With DFT (PBEsol), we obtain for Ni₂Ru₂Mo(110) [I4mm] (7.4 Å thick film) an average DOS within approximately ±0.2 eV of the Fermi level of 1.465 states/eV per atom.
With r2SCAN meta-GGA, we obtain for ZrScN₂(112̄0) [R3̄m] (6.4 Å thick film) an average DOS within approximately ±0.2 eV of the Fermi level of 0.512 states/eV per atom.